First-principles data

formula	space group	case	functional	remark	result
Nb₆TaC₂N₅	P6̄m2	substitutional O on the N site (O_N) (site 1 of 3), doped with 6.67% oxygen	r2SCAN	-	electronic density of states near the Fermi level (within about 0.4 eV) 0.329 states/eV per atom
L12 SnPt₃	-	substitutional Si on the Sn site (Si_Sn), doped with 25% silicon	HSE06	-	electronic density of states near the Fermi level (within about 0.4 eV) 0.180 states/eV per atom
In₃Pu	Pm3̄m	neutral In antisite on the Pu site (In_Pu), 32-atom supercell	LDA	-	electronic density of states near the Fermi level (within about 0.4 eV) 1.554 states/eV per atom; spin polarization near the Fermi level 3.62 %; total spin magnetic moment of the cell 4.933 Bohr magnetons; max. atomic spin moment ms 5.213 Bohr magnetons
Ag₄LaMg₂Ca	R3̄m	-	HSE06	-	electronic density of states near the Fermi level (within about 0.4 eV) 0.481 states/eV per atom
SnPd₄Sc₂Mg	R3̄m	neutral Sc antisite on the Pd site (Sc_Pd) (next to 3 Mg, 6 Pd, 4 Sc and 1 Sn), 32-atom supercell	GAM	-	electronic density of states near the Fermi level (within about 0.4 eV) 0.565 states/eV per atom
Zn₂Ir₂B	P4/mbm	-	HISS	-	electronic density of states near the Fermi level (within about 0.4 eV) 0.262 states/eV per atom
La2Au3ZnGa4	P-4m2	neutral La-on-Ga antisite (site 3 of 3), 30-atom cell	PBEsol	-	electronic density of states near the Fermi level (within about 0.4 eV) 0.457 states/eV per atom
Mn4Ir2Rh4Pt2AlGa3	Fmm2	-	N12	-	electronic density of states near the Fermi level (within about 0.4 eV) 0.398 states/eV per atom; spin polarization near the Fermi level 26.78 %; max. atomic spin moment ms 3.515 Bohr magnetons
Mo2CoNi	P4/mmm	neutral Co-on-Mo antisite, 32-atom cell	r²SCAN+rVV10	-	electronic density of states near the Fermi level (within about 0.4 eV) 0.752 states/eV per atom; spin polarization near the Fermi level 13.64 %; total spin magnetic moment of the cell 9.103 Bohr magnetons; max. atomic spin moment ms 1.738 Bohr magnetons
Sr2Pt4Ga3Si	C222	Zn substituting for Ga (4-fold site), 1 in 9	PBEsol	-	electronic density of states near the Fermi level (within about 0.4 eV) 0.440 states/eV per atom
TiTa₃C₃Si	Cm	-	HSE12s	-	electronic density of states near the Fermi level (within about 0.4 eV) 0.262 states/eV per atom
Cu₃AgRu₂	Pm	-	PBEsol	-	electronic density of states near the Fermi level (within about 0.4 eV) 1.077 states/eV per atom
vanadium aluminum carbide MAX phase	-	substitutional Ag on the Al site (Ag_Al), 1-in-8 replacement	r2SCAN	-	electronic density of states near the Fermi level (within about 0.4 eV) 0.572 states/eV per atom
2H-niobium disulfide	P6₃/mmc	substitutional I on the S site (I_S), 1-in-16 replacement	r²SCAN+SOC	doubtful: the cells may differ in a second way, such as a distortion that only some of them made, so their differences needn't come from the stated change	electronic density of states near the Fermi level (within about 0.4 eV) 0.535 states/eV per atom
Nb₂MoTa₉C₆	P3m1	large pair separation	BEEF-vdW	-	electronic density of states near the Fermi level (within about 0.4 eV) 0.341 states/eV per atom
BaNbO3	P63/mmc	V substituting for Nb, 1 in 8	PBEsol	doubtful: the moment doesn't fit the electron count, so bands are partly filled on this k-mesh	electronic density of states near the Fermi level (within about 0.4 eV) 0.256 states/eV per atom; spin polarization near the Fermi level 11.99 %; total spin magnetic moment of the cell 1.258 Bohr magnetons; max. atomic spin moment ms 0.915 Bohr magnetons
ordered In₀.₅Ga₀.₅Sb	C222	substitutional Sn on the In site (Sn_In) (site 2 of 2), 1-in-9 replacement	PBEsol	-	electronic density of states near the Fermi level (within about 0.4 eV) 0.428 states/eV per atom
Ni₂SbTe₃	P3̄m1	substitutional Mn on the Ni site (Mn_Ni) (next to 6 Te), 1-in-12 replacement	HISS	doubtful: the cells may be in different spin or electronic states, so their differences needn't come from the stated change	electronic density of states near the Fermi level (within about 0.4 eV) 0.345 states/eV per atom
Ca2Cu3Ga2	C2/m	Sn substituting for Ga, 1 in 8	r2SCAN	-	electronic density of states near the Fermi level (within about 0.4 eV) 0.417 states/eV per atom
Cd₂Ba	Imma	substitutional Sr on the Ba site (Sr_Ba), 1-in-8 replacement	r2SCAN	-	electronic density of states near the Fermi level (within about 0.4 eV) 0.732 states/eV per atom
Sc₄PSe₂S	P2/m	neutral S self-interstitial (Sᵢ), 32-atom supercell	r²SCAN+SOC	-	electronic density of states near the Fermi level (within about 0.4 eV) 0.413 states/eV per atom
Au₃CuZr₂	P4mm	-	BEEF-vdW	-	electronic density of states near the Fermi level (within about 0.4 eV) 0.538 states/eV per atom
TiCrAl6	P4/mmm	neutral Ti vacancy, 32-atom cell	HSE06	-	electronic density of states near the Fermi level (within about 0.4 eV) 0.316 states/eV per atom; spin polarization near the Fermi level -24.23 %; total spin magnetic moment of the cell 11.39 Bohr magnetons; max. atomic spin moment ms 3.331 Bohr magnetons
ZnAuRh₂Ba₄	P6̄m2	-	PBEsol	-	electronic density of states near the Fermi level (within about 0.4 eV) 0.810 states/eV per atom